crystal & space group & functional & remark & result \\
\hline
AgAuF6 & R-3 & HSE06+SOC & - & intrinsic charge-carrier density (n$_i$, 900 K) 1.6e+17 per cm³ \\
tetragonal Rb$_4$OBr$_2$ & No. 139 & HSE06+SOC & - & intrinsic charge-carrier density (n$_i$, 900 K) 3.5e+15 per cm³ \\
DyP & Fm-3m & r²SCAN+SOC & The undoped crystal's own electrons and holes change the coefficient by 10 μV/K or more up to 10²⁰ per cm³ at 300 K, up to 10²¹ at 600 K and up to 10²¹ at 900 K, and the second set's often at heavier doping and lower temperature too. Those values, of which some even have their sign reversed, hang on the overlap, and on giving electrons and holes the same relaxation time. r2SCAN can close a real gap. In the DFT code and without spin-orbit coupling, HSE06 gives these bands no gap & intrinsic charge-carrier density (n$_i$, 300 K) 3.1e+20 per cm³; intrinsic charge-carrier density (n$_i$, 600 K) 3.3e+20 per cm³; intrinsic charge-carrier density (n$_i$, 900 K) 3.6e+20 per cm³ \\
trigonal GaGeSb & No. 164 & r²SCAN+SOC & The undoped crystal's own electrons and holes change the coefficient by 10 μV/K or more up to 10²⁰ per cm³ at 300 K, up to 10²⁰ at 600 K and up to 10²⁰ at 900 K, and the second set's often at heavier doping and lower temperature too. Those values hang on the overlap, and on giving electrons and holes the same relaxation time. r2SCAN can close a real gap. HSE06 gives these bands no gap & intrinsic charge-carrier density (n$_i$, 300 K) 7e+19 per cm³; intrinsic charge-carrier density (n$_i$, 600 K) 9e+19 per cm³; intrinsic charge-carrier density (n$_i$, 900 K) 1.2e+20 per cm³ \\
spinel ZnSc$_2$S$_4$ & - & r²SCAN+SOC & The undoped crystal's own electrons and holes change the coefficient by 10 μV/K or more up to 10¹⁸ per cm³ at 900 K, and the second set's often at heavier doping and lower temperature too. Those values hang on the gap, and on giving electrons and holes the same relaxation time. r2SCAN usually makes a gap too narrow. HSE06 gives these bands a gap of 1.53 eV & intrinsic charge-carrier density (n$_i$, 600 K) 6.4e+15 per cm³; intrinsic charge-carrier density (n$_i$, 900 K) 2.4e+17 per cm³ \\
YCuMgSe3 & P21/m & r²SCAN+SOC & The undoped crystal's own electrons and holes change the coefficient by 10 μV/K or more up to 10¹⁸ per cm³ at 900 K, and the second set's often at heavier doping and lower temperature too. Those values hang on the gap, and on giving electrons and holes the same relaxation time. r2SCAN usually makes a gap too narrow. HSE06 gives these bands a gap of 1.54 eV & intrinsic charge-carrier density (n$_i$, 600 K) 6.6e+15 per cm³; intrinsic charge-carrier density (n$_i$, 900 K) 2.8e+17 per cm³ \\
monoclinic Ag$_2$HgGeSeS$_3$ & No. 8 & r²SCAN+SOC & The undoped crystal's own electrons and holes change the coefficient by 10 μV/K or more up to 10¹⁹ per cm³ at 600 K and up to 10²⁰ at 900 K, and the second set's often at heavier doping and lower temperature too. Those values, of which some even have their sign reversed, hang on the gap, and on giving electrons and holes the same relaxation time. r2SCAN usually makes a gap too narrow. HSE06 gives these bands a gap of 1.04 eV & intrinsic charge-carrier density (n$_i$, 300 K) 2.5e+15 per cm³; intrinsic charge-carrier density (n$_i$, 600 K) 5.1e+17 per cm³; intrinsic charge-carrier density (n$_i$, 900 K) 3.9e+18 per cm³ \\
orthorhombic NaGe$_3$P$_3$ & No. 26 & r²SCAN+SOC & - & intrinsic charge-carrier density (n$_i$, 900 K) 1.9e+16 per cm³ \\
ErH3 & P-3c1, trigonal & DFT-HSE06 & - & intrinsic charge-carrier density (n$_i$, 300 K) 3.1e+17 per cm³; intrinsic charge-carrier density (n$_i$, 600 K) 3.5e+18 per cm³; intrinsic charge-carrier density (n$_i$, 900 K) 1e+19 per cm³ \\
tetragonal ZnGa$_2$SiAs$_4$ & No. 121 & r²SCAN+SOC & - & intrinsic charge-carrier density (n$_i$, 600 K) 1.9e+14 per cm³; intrinsic charge-carrier density (n$_i$, 900 K) 2.2e+16 per cm³ \\
monoclinic NiP$_2$Se$_6$ & No. 5 & HSE06+SOC & - & intrinsic charge-carrier density (n$_i$, 300 K) 5.9e+14 per cm³; intrinsic charge-carrier density (n$_i$, 600 K) 5.2e+17 per cm³; intrinsic charge-carrier density (n$_i$, 900 K) 8e+18 per cm³ \\
hexagonal CaAgBi & No. 186 & r²SCAN+SOC & The undoped crystal's own electrons and holes change the coefficient by 10 μV/K or more up to 10²⁰ per cm³ at 300 K, up to 10²⁰ at 600 K and up to 10²⁰ at 900 K, and the second set's often at heavier doping and lower temperature too. Those values, of which some even have their sign reversed, hang on the overlap, and on giving electrons and holes the same relaxation time. r2SCAN can close a real gap. HSE06 gives these bands no gap & intrinsic charge-carrier density (n$_i$, 300 K) 6.6e+19 per cm³; intrinsic charge-carrier density (n$_i$, 600 K) 8.5e+19 per cm³; intrinsic charge-carrier density (n$_i$, 900 K) 1.1e+20 per cm³ \\
hexagonal YAuSn & No. 186 & r²SCAN+SOC & The undoped crystal's own electrons and holes change the coefficient by 10 μV/K or more up to 10²⁰ per cm³ at 300 K, up to 10²⁰ at 600 K and up to 10²⁰ at 900 K, and the second set's often at heavier doping and lower temperature too. Those values, of which some even have their sign reversed, hang on the overlap, and on giving electrons and holes the same relaxation time. r2SCAN can close a real gap. HSE06 gives these bands no gap & intrinsic charge-carrier density (n$_i$, 300 K) 2.2e+20 per cm³; intrinsic charge-carrier density (n$_i$, 600 K) 2.5e+20 per cm³; intrinsic charge-carrier density (n$_i$, 900 K) 3e+20 per cm³ \\
orthorhombic AgTiF$_5$ & No. 71 & r²SCAN+SOC & - & intrinsic charge-carrier density (n$_i$, 900 K) 2.2e+16 per cm³ \\
HgGa4As4Se & R3m & HSE06+SOC & - & intrinsic charge-carrier density (n$_i$, 600 K) 9e+14 per cm³; intrinsic charge-carrier density (n$_i$, 900 K) 3.7e+16 per cm³ \\
BiCu2AlSe4 & I-42m & r²SCAN+SOC & The undoped crystal's own electrons and holes change the coefficient by 10 μV/K or more up to 10¹⁹ per cm³ at 300 K, up to 10²⁰ at 600 K and up to 10²⁰ at 900 K, and the second set's often at heavier doping and lower temperature too. Those values hang on the gap, and on giving electrons and holes the same relaxation time. r2SCAN usually makes a gap too narrow. HSE06 gives these bands a gap of 0.38 eV & intrinsic charge-carrier density (n$_i$, 300 K) 3.7e+18 per cm³; intrinsic charge-carrier density (n$_i$, 600 K) 3.5e+19 per cm³; intrinsic charge-carrier density (n$_i$, 900 K) 9.7e+19 per cm³ \\
L12 Pd3Sn & Pm-3m & r²SCAN+SOC & The undoped crystal's own electrons and holes change the coefficient by 10 μV/K or more up to 10²¹ per cm³ at 300 K, up to 10²¹ at 600 K and up to 10²¹ at 900 K, and the second set's often at heavier doping and lower temperature too. Those values hang on the overlap, and on giving electrons and holes the same relaxation time & intrinsic charge-carrier density (n$_i$, 300 K) 6.1e+20 per cm³; intrinsic charge-carrier density (n$_i$, 600 K) 7e+20 per cm³; intrinsic charge-carrier density (n$_i$, 900 K) 8.4e+20 per cm³ \\
Y2S3 & Pnma & r²SCAN+SOC & The undoped crystal's own electrons and holes change the coefficient by 10 μV/K or more up to 10¹⁸ per cm³ at 900 K, and the second set's often at heavier doping and lower temperature too. Those values hang on the gap, and on giving electrons and holes the same relaxation time. r2SCAN usually makes a gap too narrow. HSE06 gives these bands a gap of 1.44 eV & intrinsic charge-carrier density (n$_i$, 600 K) 3.3e+15 per cm³; intrinsic charge-carrier density (n$_i$, 900 K) 1.7e+17 per cm³ \\
Cu3VO4 & I-42m & r²SCAN+SOC & The undoped crystal's own electrons and holes change the coefficient by 10 μV/K or more up to 10²⁰ per cm³ at 600 K and up to 10²⁰ at 900 K, and the second set's often at heavier doping and lower temperature too. Those values, of which some even have their sign reversed, hang on the gap, and on giving electrons and holes the same relaxation time. r2SCAN usually makes a gap too narrow. HSE06 gives these bands a gap of 1.79 eV & intrinsic charge-carrier density (n$_i$, 300 K) 2e+16 per cm³; intrinsic charge-carrier density (n$_i$, 600 K) 3.8e+18 per cm³; intrinsic charge-carrier density (n$_i$, 900 K) 2.9e+19 per cm³ \\
monoclinic Cu$_2$ZrTeSe$_2$ & No. 12 & HSE06+SOC & - & intrinsic charge-carrier density (n$_i$, 300 K) 2.5e+14 per cm³; intrinsic charge-carrier density (n$_i$, 600 K) 1.8e+17 per cm³; intrinsic charge-carrier density (n$_i$, 900 K) 2.1e+18 per cm³ \\
tetragonal Ba$_2$TeSe$_2$ & No. 139 & r²SCAN+SOC & - & intrinsic charge-carrier density (n$_i$, 900 K) 1.9e+16 per cm³ \\
hexagonal Zn$_4$InGaO$_7$ & No. 194 & r²SCAN+SOC & - & intrinsic charge-carrier density (n$_i$, 900 K) 6.9e+15 per cm³ \\
monoclinic ZnSb$_2$ & No. 14 & HSE06+SOC & - & intrinsic charge-carrier density (n$_i$, 600 K) 1.3e+16 per cm³; intrinsic charge-carrier density (n$_i$, 900 K) 4.3e+17 per cm³ \\
BaAu2GeTe4 & I222 & r²SCAN+SOC & The undoped crystal's own electrons and holes change the coefficient by 10 μV/K or more up to 10¹⁹ per cm³ at 300 K, up to 10²⁰ at 600 K and up to 10²⁰ at 900 K, and the second set's often at heavier doping and lower temperature too. Those values hang on the overlap, and on giving electrons and holes the same relaxation time. r2SCAN can close a real gap. HSE06 gives these bands a gap of 0.11 eV & intrinsic charge-carrier density (n$_i$, 300 K) 2e+19 per cm³; intrinsic charge-carrier density (n$_i$, 600 K) 4e+19 per cm³; intrinsic charge-carrier density (n$_i$, 900 K) 6.3e+19 per cm³ \\